When LiBa4Sb3O12 (space group Im-3m) is calculated with hybrid DFT (HSE06), the computed band gap E_g is 3.51 eV.
When Ca3IrZn (space group P21/c) is calculated with DFT (r2SCAN), the computed band gap E_g is 0.00 eV.
When K4(O2)F6 (space group P-1) is calculated with hybrid DFT (HSE06), the computed band gap E_g is 1.42 eV.
When YGa3 (space group P63/mmc) is calculated with DFT (r2SCAN), the computed band gap E_g is 0.00 eV.
When Pd3S2 (space group R32) is calculated with DFT (r2SCAN), the computed band gap E_g is 0.00 eV.
We ran hybrid DFT (HSE06) on Ba2VF8 (space group C2/m) and found that its computed band gap E_g is 3.27 eV.
We ran hybrid DFT (HSE06) on KAgZnCl5 (space group C2/c) and found that its computed band gap E_g is 1.14 eV.
When In3AsSe3 (space group Pmn21) is calculated with hybrid DFT (HSE06), the computed band gap E_g is 1.01 eV.